Computed values

When tetragonal RbCuBr2 (rubidium copper bromide) (I4/mcm, No. 140) is calculated with r²SCAN+rVV10, the formation enthalpy is -1.13 eV atom⁻¹. When monoclinic RbCuCdI6 (rubidium copper cadmium iodide) (P2, No. 3) is calculated with HSE06, the calculated Eg is 1.73 eV.